Compound & Space group & Method & Result \\
\hline
Eu(H$_2$PO$_4$)$_2$·H$_2$O & #2 & r2SCAN+rVV10 & theoretical lowest direct bandgap 0.27 eV \\
Ni$_3$Au$_2$In$_2$ & #166 & DFT (r2SCAN) & bulk modulus B$_0$ 136 GPa \\
MgMn$_2$Au$_4$Al & #123 & DFT (r2SCAN) & slope of ln(magnetic moment) vs. ln(volume) 0.34; bulk modulus 117 GPa \\
Bi$_4$SbS$_7$ & #8 & r2SCAN+rVV10 & electron occupation of the 3p subshell per sulfur atom 4.6; occupied S 3p band center relative to the Fermi level -3.97 eV \\
Ce2BrCl5 & Pm & r2SCAN+U shifted to the HSE06 gap & long-wavelength limit of the optical refractive index n$_∞$ 1.82; electronic contribution to the dielectric constant 3.30; real part of the complex refractive index at 589 nm 1.84; long-wavelength birefringence 0.049; birefringence value (Δn) at λ = 589 nm 0.052; Abbe number V$_d$ 49 \\
Ba3CuFe2O9 & P-3m1 & r2SCAN+U & slope of ln(magnetic moment) vs. ln(volume) 0.54; bulk modulus 139 GPa \\
Sr$_3$Zn$_3$Ga & #12 & DFT (r2SCAN) & C44 20.4 GPa; C55 13.4 GPa; C66 20.8 GPa; C15 -0.7 GPa; C25 2.5 GPa; C35 3.7 GPa \\
Sr$_9$Sn$_3$N$_2$ & #164 & DFT (r2SCAN) & cell volume per atom 31.3 Å³ per atom \\